Calculated properties

Y4O3 [I4/mmm, No. 139] | MACE-MPA-0 (machine-learned potential) | elastic constant C44 61.91 GPa | Poisson's ratio (Hill average) 0.293 | longitudinal speed of sound in a polycrystal 5.684 km/s | transverse speed of sound in a polycrystal 3.077 km/s | elastic Debye temperature 401.7 K